Ru(hfac)(CO)2 adsorbed on Ru(0001), hfac: hexafluoroacetylacetonate
functional: rev-vdW-DF2
remark: this method missed its lab check
formation energy (against Ru(s), CH4(g), H2O(g), HF(g) and H2(g)): 10.43 eV